Q: What does r²SCAN give for the (110) surface of NpTe (Fm-3m) (12.9 Å film) (remark: doubtful: it includes the strain energy of another functional's geometry)?
A: The surface energy is 0.3 J/m2.

Task: estimate the WC result for a vanadium substitutional on titanium (site 2 of 2) in Ca₃LaO₁₂Ti₄ (Pm) (1 in 8).
Answer: density of states within about 0.4 eV of the Fermi level 0.188 states/eV per atom, spin polarisation near the Fermi level 36.47 %, net spin moment of the cell 2.517 μB and largest spin moment on one atom 1.614 μB

Task: estimate the LDA result for a sheet of W2S3Se (Pc) (1 layer) (remark: doubtful).
Answer: electron affinity 3.5 eV

Task: estimate the r²SCAN result for TiW2NbO8 (Imm2).
Answer: formation energy -2.5 eV/atom

Q: What does r²SCAN+SOC give for a neutral vacant niobium site (3-fold site) in niobium(III) nitride (P-62m) (36-atom cell, N-rich)?
A: The formation energy is 2.2 eV.

Q: What does AM05 give for BaPt₂Zn₂ (I4/mmm)?
A: The density of states within about 0.2 eV of the Fermi level is 0.375 states/eV per atom.

Task: estimate the PET-OMAD-S (machine-learned potential) result for Ge₂LaPt₂Sc (P-3m1).
Answer: shear modulus (Hill average) 48.55 GPa, Young's modulus (Hill average) 128.0 GPa, elastic constant C11 225.2 GPa, elastic constant C12 109.2 GPa, elastic constant C13 69.71 GPa and elastic constant C33 147.5 GPa

Q: What does r²SCAN+D4 give for a CdS₂Zn(010) slab (Cm) (9.8 Å film)?
A: The computed band gap is 2.4 eV.

Task: estimate the HSE result for a zinc substitutional on boron in BBaBiS₄ (P-1) (1 in 6).
Answer: substitution energy 2.2 eV

Task: estimate the r²SCAN result for Nb substituting for Ga in Heusler Co2MnGa (Fm-3m) (1 in 8).
Answer: density of states within about 0.4 eV of the Fermi level 0.711 states/eV per atom, spin polarisation near the Fermi level 3.94 %, net spin moment of the cell 37.05 μB and largest spin moment on one atom 3.206 μB

Q: What does r²SCAN+SOC give for AgAsLiMnTe₄ (I-4)?
A: The net magnetic moment is 0.5 μB/atom.

Task: estimate the HSE result for La2Pd3TiGe4 (C222).
Answer: density of states within about 0.4 eV of the Fermi level 0.357 states/eV per atom